CaGe4O9 in C2, +0.5% biaxial strain in the (010) plane
functional: MACE-MPA-0 (machine-learned potential)
energy difference ΔE with respect to the unstrained lattice: 0.411 meV per atom
average of the two in-plane principal stresses (tension taken as positive): 1.044 GPa

CoCuAl2 in I4/mmm, -1% uniaxial strain along [110]
functional: PBEsol
calculated bandgap: 0.00 eV

LiScNiSi in F-43m
functional: HSE06
formation enthalpy: -0.70 eV per atom

HfSnTeS3, 2D sheet
functional: MACE-MPA-0 (machine-learned potential)
remark: doubtful: differences from other cells or methods may come from unequal k-meshes, smearings or other settings
in-plane ⟨Y_2D⟩: 43.01 N/m

Nb2VSnSe8 in P3m1
functional: r2SCAN+rVV10
remark: doubtful: it includes the strain energy of another functional's geometry
formation enthalpy: -0.75 eV per atom

V4GaS8 in F-43m, +1.5% biaxial strain in the (001) plane
functional: r2SCAN
crystal density: 3.868 g/cm3
avg. NN distance r_NN: 2.271 Å
shortest Ga nearest-neighbour distance: 2.286 Å
distance from Ga to its farthest first-shell neighbor: 2.286 Å
out-of-plane strain normal to (001): -1.244 %

Ni7Pb in P-6m2
functional: r2SCAN
net spin moment: 0.47 μ_B/atom

Hg2SnSiAs4 in Aem2
functional: PET-OMAD-S (machine-learned potential)
incompressibility: 56 GPa

LiRhNiGa in F-43m
functional: PBEsol
minimum optical phonon frequency ω_min at the Γ point (imaginary modes negative): 190.7 cm⁻¹

PbZn2O3 in Immm, on the lattice of BaZn2O3
functional: DSH
calculated minimum vertical band gap: 3.374 eV

Mg3Al2O6 in R3m
functional: HSE06
calculated bandgap: 5.44 eV

InAl4As4Sb in R3m, +1% biaxial strain in the (0001) plane, other dimensions held
functional: PBEsol
orientationally averaged effective hole mass (harmonic average): 0.201 m_e
energy difference ΔE with respect to the unstrained lattice: 2.341 meV per atom
average of the two in-plane principal stresses (tension taken as positive): 1.482 GPa

InNbO4 in P2/c, +1% uniaxial strain along [010]
functional: PBEsol
remark: doubtful
orientationally averaged effective hole mass (harmonic average): 1.979 m_e

Ca2HgO2I2 in C2/m
functional: MACE-MPA-0+D3(BJ) (machine-learned potential)
minimum optical phonon frequency ω_min at the Γ point (imaginary modes negative): 60.31 cm⁻¹

Cs2PuCl6 in P-3m1
functional: HISS
calculated bandgap: 3.95 eV

Ru2Si in Fm-3m
functional: LDA (VWN)
average DOS within approximately ±0.2 eV of the Fermi level: 1.130 states/eV per atom
mean Fermi velocity ⟨v_F⟩: 4.965 10⁵ m/s

Mg2Sc6O in Fm-3m, at 4.5 GPa
functional: WC
average DOS within approximately ±0.2 eV of the Fermi level: 1.048 states/eV per atom

SeOH2 in Pca21
functional: HSE06+D3
calculated bandgap: 3.20 eV

rhombohedral lanthanum orthoferrite, +2% uniaxial strain along [11-20], other dimensions held
functional: r2SCAN
remark: doubtful: the cells may differ in a second way, such as a distortion that only some of them made, so their differences needn't come from the stated change
net spin moment: 1.00 μ_B/atom
experiment: unstrained LaFeO3 (orthorhombic perovskite, Pnma): saturation moment per atom 0.0088 μB (single crystal, in a saturating field, weak ferromagnetic moment of canted antiferromagnet, bulk)

YLuTi2O7 in C2
functional: r2SCAN
remark: doubtful
orientationally averaged effective hole mass (harmonic average): 1.798 m_e

SiH4 in I-43m
functional: rVV10
stiffness matrix element C11: 5.65 GPa
stiffness matrix element C12: 5.38 GPa
stiffness matrix element C44: 6.46 GPa

hcp aluminum in P6_3/mmc, +5.4% shear strain between [0001] and [11-20]
functional: LAK
calculated bandgap: 0.00 eV
experiment: unstrained Al (phase not stated): band gap 0 eV (a metal, no gap)

CoTiN2 in P3m1
functional: PBEsol
incompressibility: 264 GPa

Ba4Ta2O9 in P63/m, at 4 GPa
functional: LDA
CBM effective mass: 0.90 m_e

NiAgPd2In2 in P3m1
functional: WC
formation enthalpy: -0.28 eV per atom

Mg4HgPbSe4Te2 in Cm, +1.5% biaxial strain in the (010) plane
functional: PBEsol
CBM effective mass: 0.22 m_e

Cd2HgZnS4 in Cm
functional: r2SCAN
CBM effective mass: 0.13 m_e

Rb2TeO2F4 in I4/m, -0.75% uniaxial strain along [100]
functional: GW (G0W0@r2SCAN)
calculated minimum vertical band gap: 7.483 eV
median ħω of optical transitions: 17.56 eV

In3Au2Co2Sb3 in P3m1
functional: HSE06
incompressibility: 89 GPa

In2Au2Sn3 in I4/mmm
functional: MS1
average DOS within approximately ±0.2 eV of the Fermi level: 0.405 states/eV per atom

InSc3STe5 in Cm
functional: HSE06
CBM effective mass: 0.38 m_e

FeCo6Ga3 in P2_1/m
functional: MACE-MPA-0 (machine-learned potential)
G_VRH: 78.25 GPa
VRH Young's modulus: 205.3 GPa
ν_VRH: 0.312
aggregate compressional wave velocity V_P: 5.731 km/s
S-wave velocity of the polycrystalline material: 2.997 km/s
Debye temperature Θ_D from the average sound velocity: 438.5 K